Computed values

r²SCAN+rVV10 predicts that lone hafnium adatom on suspended monolayer graphene with a subnanometre one-ring pore (six C atoms removed) whose 6 edge atoms are each capped by one hydrogen atom (at the transition state for crossing the sheet) has an energy required to deform the sheet of 3.20 eV. r²SCAN+rVV10 gives one Ta atom on free-standing pristine monolayer 1T-PtS2 (at the transition state for passing through) an energy required to deform the sheet of 7.93 eV. rev-vdW-DF2 predicts that Ca (single atom) / free-standing pristine 1L 1H-TaS$_{2}$ (at the transition state for crossing the sheet) has an energy required to deform the sheet of 5.96 eV. r²SCAN+rVV10 predicts that one W atom on a perfect, vacancy-free 1T-HfSe$_{2}$ ML sheet (freestanding) (at the transition state for crossing the sheet) has an energy required to deform the sheet of 4.59 eV.